Computed values

* Ti₄Al₂CN [P3̄m1, No. 164], tin replacing aluminum (Sn_{Al}), 1 in 8: DFT (PBEsol) lattice constant a 3.012 Å, lattice constant c 13.60 Å, mean distance from the doped site to its 12 nearest neighbours 2.941 Å, change in volume per atom 0.761 %
* TiMo3N4 [P63/mmc]: DFT (PBEsol) lattice constant a 5.664 Å, lattice constant c 5.590 Å
* beta-tin: DFT (PBE) lattice constant a 5.932 Å, lattice constant c 3.228 Å, density 6.942 g/cm³, mean distance to the nearest neighbour 3.074 Å, shortest distance between two atoms 3.074 Å; vs observed: a = 5.832, c = 3.182 Å (tetragonal, powder, 298 K, X-ray diffraction), density = 7.3 g/cm³ (white tin (β, body-centred tetragonal))
* alpha-Rh₂As, antimony replacing arsenic (Sb_{As}), 25% Sb: DFT (r2SCAN) lattice constant a 5.775 Å, mean distance from the doped site to its 8 nearest neighbours 2.566 Å, change in volume per atom 4.213 %
* ordered Mg₀.₈Zn₀.₂O [Immm, No. 71]: DFT (PBE) lattice constant a 3.019 Å, lattice constant b 4.264 Å, lattice constant c 15.08 Å, density 4.150 g/cm³, mean distance to the nearest neighbour 2.122 Å, shortest distance between two atoms 2.110 Å
* Si₃Ge₂Sn [Imm2, No. 44]: DFT (PBEsol) lattice constant a 4.023 Å, lattice constant b 4.026 Å, lattice constant c 17.09 Å, density 4.178 g/cm³, mean distance to the nearest neighbour 2.431 Å, shortest distance between two atoms other than H 2.387 Å
* WMoS3Te [P3m1]: r2SCAN+D3(BJ) lattice constant a 3.252 Å, lattice constant c 12.82 Å
* thallium iodide [I4/mmm, No. 139], lead replacing thallium (Pb_{Tl}), under +1% of biaxial strain in the (001) plane, 1 in 16: DFT (PBE) lattice constant a 5.089 Å, lattice constant c 7.083 Å, mean distance from the doped site to its 6 nearest neighbours 3.357 Å, change in volume per atom -0.412 %
* Ga₃Te₂Se, 2D form: DFT (PBEsol) lattice constant a 3.968 Å, lattice constant b 22.90 Å, height between the outermost atoms 5.503 Å
* beta-HgS [F-43m]: DFT (PBEsol) lattice constant a 5.889 Å, density 7.566 g/cm³, mean distance to the nearest neighbour 2.550 Å, mean distance from Hg to its 4 nearest neighbours 2.550 Å; vs observed: a = 5.852 Å (sphalerite, 298 K), density = 7730 kg/m³ (β, 298 K)
* Ta₄CN [P3̄m1, No. 164]: DFT (PBEsol) lattice constant a 3.095 Å, lattice constant c 9.705 Å
* ordered W₀.₅Mo₀.₅Ge₀.₅Si₁.₅ [P4mm, No. 99], under +2% of biaxial strain in the (001) plane: DFT-LDA lattice constant a 3.277 Å, lattice constant c 7.825 Å